Computed values

r2SCAN-D4//ωB97X-D3(BJ) predicts that the gas-phase dissociation V(NtBu)I3 → VI3 + NtBu (remark: not checked against measurements; the double hybrid and the other functionals disagree) has a D_0 of 4.30 eV.
CCSD(T)//ωB97X-D3(BJ) gives the gas-phase dissociation Te(NEt2)(OH) → Te(NEt2) + OH (remark: not checked against measurements) a D_0 of 2.77 eV.
PBE0-D3(BJ)//ωB97X-D3(BJ) gives the gas-phase dissociation V(NHMe)4 → V(NHMe)3 + NHMe (remark: not checked against measurements) a D_0 of 3.06 eV.
ωB97M-V//ωB97X-D3(BJ) predicts that the gas-phase dissociation Pt(CO)3(CNMe) → Pt(CO)2(CNMe) + CO (CNMe: methyl isocyanide) (remark: not checked against measurements) has a D_0 of 0.56 eV.
CCSD(T)//ωB97X-D3(BJ) predicts that the gas-phase dissociation TeCl(NHtBu) → TeCl + NHtBu (remark: not checked against measurements) has a D_0 of 2.29 eV.
r2SCAN-D4//ωB97X-D3(BJ) predicts that the gas-phase dissociation SnMe3(NiPr2) → SnMe3 + NiPr2 (remark: not checked against measurements) has a D_0 of 2.34 eV.
r2SCAN-D4//ωB97X-D3(BJ) gives the gas-phase dissociation Mo(CO)5(py) → Mo(CO)4(py) + CO (py: pyridine) (remark: not checked against measurements) a D_0 of 1.67 eV.
CCSD(T)//ωB97X-D3(BJ) gives the gas-phase dissociation SiMe3(iBu) → SiMe2(iBu) + CH3 (remark: not checked against measurements) a D_0 of 3.90 eV.
ωB97M-V//ωB97X-D3(BJ) predicts that the gas-phase dissociation RhCp(vtms) → Rh(vtms) + Cp (vtms: vinyltrimethylsilane) (remark: not checked against measurements) has a D_0 of 3.48 eV.
B2GP-PLYP-D3(BJ)//ωB97X-D3(BJ) predicts that the gas-phase dissociation ZrH(vinyl)3 → Zr(vinyl)3 + H (remark: not checked against measurements) has a D_0 of 2.97 eV.
r2SCAN-D4//ωB97X-D3(BJ) predicts that the gas-phase dissociation As(NEtMe)2(OH) → As(NEtMe)(OH) + NEtMe (remark: not checked against measurements) has a D_0 of 2.29 eV.
B2GP-PLYP-D3(BJ)//ωB97X-D3(BJ) predicts that the reaction WCl$_{5}$(NiPr$_{2}$)(g) → WCl$_{5}$(g) + NiPr$_{2}$(g) (remark: not checked against measurements) has a D_0 of 2.37 eV.
ωB97M-V//ωB97X-D3(BJ) gives the gas-phase dissociation Y(iPr-fmd)3 → Y(iPr-fmd)2 + iPr-fmd (iPr-fmd: N,N'-diisopropylformamidinato) (remark: not checked against measurements) a D_0 of 5.43 eV.
PBE0-D3(BJ)//ωB97X-D3(BJ) gives the gas-phase dissociation CoF(iPr-amd) → Co(iPr-amd) + F (iPr-amd: N,N'-diisopropylacetamidinato) (remark: not checked against measurements) a D_0 of 5.58 eV.
ωB97M-V//ωB97X-D3(BJ) predicts that the gas-phase dissociation BMe3(NHMe2) → BMe3 + HNMe2 (remark: not checked against measurements) has a D_0 of 0.73 eV.
PBE0-D3(BJ)//ωB97X-D3(BJ) predicts that the gas-phase dissociation Se(NEtMe)2 → Se(NEtMe) + NEtMe (remark: not checked against measurements) has a D_0 of 1.66 eV.
r2SCAN-D4//ωB97X-D3(BJ) gives the gas-phase dissociation VH(OEt)3 → VH(OEt)2 + OEt (remark: not checked against measurements; a structure keeps a stray imaginary mode) a D_0 of 3.51 eV.
PBE0-D3(BJ)//ωB97X-D3(BJ) gives the gas-phase dissociation As(NH2)(NHtBu)2 → As(NH2)(NHtBu) + NHtBu (remark: not checked against measurements) a D_0 of 2.65 eV.
CCSD(T)//ωB97X-D3(BJ) predicts that the reaction Rh(SiH$_{3}$)(CO)$_{3}$(g) → Rh(SiH$_{3}$)(CO)$_{2}$(g) + CO(g) (remark: not checked against measurements) has a D_0 of 1.28 eV.
PBE0-D3(BJ)//ωB97X-D3(BJ) predicts that the gas-phase dissociation NbF4(NHtBu) → NbF3(NHtBu) + F (remark: not checked against measurements) has a D_0 of 5.10 eV.
PBE0-D3(BJ)//ωB97X-D3(BJ) predicts that the gas-phase dissociation TiCl$_{3}$(hfac) → TiCl$_{3}$ + hfac (hfac: hexafluoroacetylacetonato) (remark: not checked against measurements) has a D_0 of 3.69 eV.
ωB97M-V//ωB97X-D3(BJ) gives the gas-phase dissociation PtCl2(PMe3) → PtCl2 + PMe3 (remark: not checked against measurements) a D_0 of 3.03 eV.
CCSD(T)//ωB97X-D3(BJ) gives the gas-phase dissociation AuMe3(PMe3) → AuMe2(PMe3) + CH3 (remark: not checked against measurements) a D_0 of 2.50 eV.
B2GP-PLYP-D3(BJ)//ωB97X-D3(BJ) gives the gas-phase bond fission of YCl$_{2}$(NiPr$_{2}$) yielding YCl(NiPr$_{2}$) + Cl (remark: not checked against measurements) a D_0 of 5.49 eV.